Computed values

Within LDA, layered hexagonal phase of GaN containing zinc at 25% and niobium at 12.5% of the cation sites, constrained to stay flat (fully relaxed, single Ga30Zn12Nb6N48 SQS) (remark: not checked against measurements) is found to have a cell parameter a of 3.327 angstrom and a cell length c of 4.667 angstrom. Within PBEsol on r2SCAN geometries, substitutional Ag on the Ti site in pentatitanium trisilicide (Ti5Si3) in P63/mcm (most stable of the symmetry-inequivalent sites) (remark: not checked against measurements) is found to have an E_sol(Ag), μ_Ag = E_bulk(Ag), μ_Ti = E_bulk(Ti) of 1.79 eV. CH3O adsorbed on Al/Sc-terminated Al3Sc(111) was studied in r2SCAN+rVV10//rev-vdW-DF2 (remark: the same calculation in rev-vdW-DF2 missed its lab check), where its formation energy taking CH4(g), H2O(g) and H2(g) as reference states equals -0.57 eV. Within r2SCAN+rVV10, a Si atom (in C5H13O2Si; bonded to 2 O and C, and to O of the surface) of the adsorbed product of the step O-H* + Si(nPr)(OMe)3 → O-Si(nPr)(OMe)2* + MeOH on α-cristobalite SiO2(101) with 4.9 single silanols per nm² (coverage 0.61 per nm²) (remark: the product may have lower forms) is found to have an internuclear distance of the silicon-oxygen bond of 1.64 angstrom, an internuclear distance of the silicon-carbon bond of 1.86 angstrom, a Si–O(surf) bond length of 1.62 angstrom and a height relative to the topmost heavy atom of the surface before adsorption of 1.2 angstrom. the gas-phase dissociative ionization e⁻ + BH(OtBu) → B(OtBu) + H⁺ + 2 e⁻ was studied in PBE0-D3(BJ)//ωB97X-D3(BJ) (remark: not checked against measurements), where its reaction threshold energy from thermochemistry at 0 K equals 16.09 eV. The reaction GeCl2(g) + Cl* → GeCl3* (insertion in a surface bond) at a surface Si atom on Cl-passivated Si(111) (simulation cell of area 1.15 nm²) was studied in rev-vdW-DF2//r2SCAN+rVV10 (remark: not checked against measurements), where its activation energy from the adsorbed state equals 1.44 eV, its transition-state energy relative to the separated reactants equals 1.14 eV, its E_a (reverse) equals 0.56 eV and its overall reaction barrier, taken as the largest uphill energy difference from any earlier to any later state equals 1.44 eV. Within GGA-PBEsol, Ge diffusing interstitially in 3C-silicon carbide (path: the lowest for long-range travel, charge +4) (remark: not checked against measurements) is found to have a lowest principal value of the elastic dipole difference, saddle point minus orientation-averaged ground state (positive = expansive) of -4.0 eV, a middle eigenvalue of ΔP = P_saddle − ⟨P_ground state⟩, with ⟨ ⟩ the average over orientations (positive for lattice expansion) of 6.0 eV and a max. principal value of the migration dipole tensor, transition state minus orientational average of the ground state (> 0 for expansion) of 11.7 eV. Within B2GP-PLYP-D3(BJ)//ωB97X-D3(BJ), the gas-phase ion-pair formation e⁻ + InH(OMe)2 → In(OMe)2⁺ + H⁻ + e⁻ (remark: not checked against measurements) is found to have a reaction threshold energy from thermochemistry at 0 K of 9.64 eV. An In atom (bonded to 6 O at 2.11 to 2.44 Å) in indium gallium oxide (amorphous, 2 In per 1 Ga) (melt-quench model no. 2, without defects) was studied in LAK on r2SCAN geometries (remark: such values missed their lab check, which had only other elements; a learned potential made the glass), where its ¹¹⁵In quadrupolar coupling constant C_Q equals -232 MHz. The reaction [C5H7O2]* + RuCpEt(CO)2 → [C5H7O2]Ru(C5H5)Et(CO)* + CO (RuCpEt(CO)2 = dicarbonyl(cyclopentadienyl)(ethyl)ruthenium) at a full inhibitor layer of acetylacetone (enol) (bound by Hacac + NH2* → C5H7O2* + NH3; 3.4 per nm²), less one molecule per cell, on amorphous Si3N4 with 4.3 NH2 and 4.3 NH per nm² (1.16 nm² cell) was studied in r2SCAN+rVV10 (remark: not checked against measurements; an unconfirmed saddle; its edge-sharing tetrahedra may be unusually reactive; one patch of a glass that a learned potential made; the slab has a lower form), where its transition-state energy relative to the separated reactants equals 1.54 eV and its activation barrier from the adsorbed state equals 2.39 eV. The reaction Cl* + H* → HCl(g) (recombinative desorption) at an adatom and the nearest rest atom (Si-Cl and Ge-H) on otherwise clean adatom-terminated Si(111)(2×2) (surface supercell of 1.54 nm²) was studied in r2SCAN+rVV10 (remark: not checked against measurements), where its energy change of reaction, final state = separated products equals 2.22 eV, its ΔE_r to the adsorbed product state, prior to desorption equals 1.89 eV and its desorption energy of the gas-phase product equals 0.33 eV. Within HSE06 on r2SCAN geometries, an O atom (bonded to 3 In at 2.07 to 2.16 Å) in a-InGaZnO4 (low density, 4.75 g/cc) (melt-quench model no. 8, without defects) (remark: such values missed their lab check; a learned potential made the glass) is found to have a ¹⁷O quadrupole coupling C_Q (eQV_zz/h) of 4.23 MHz.